DFT results

Q: What does r2SCAN+D3(BJ) give for a (10-10) slab of Rh2 Sn1 Y1 (P63/mmc, hexagonal) (3.8 Å film)?
A: The density of states within about 0.2 eV of the Fermi level is 0.747 states/eV per atom.

Task: estimate the MS1 result for AgSbSe3 (C2/m).
Answer: density of states within about 0.2 eV of the Fermi level 0.519 states/eV per atom

Q: What does DFT (PBEsol) give for the (110) surface of La2CoPtGe4 (Amm2) (4.6 Å film)?
A: The density of states within about 0.2 eV of the Fermi level is 0.770 states/eV per atom.

Q: What does DFT (PBEsol) give for Mg3Y3Rh2Zn (P-62m)?
A: The density of states within about 0.2 eV of the Fermi level is 0.613 states/eV per atom, the shear modulus (Hill average) is 29.75 GPa, the Young's modulus (Hill average) is 79.04 GPa, the elastic constant C11 is 109.8 GPa, the elastic constant C12 is 54.64 GPa and the elastic constant C13 is 65.43 GPa.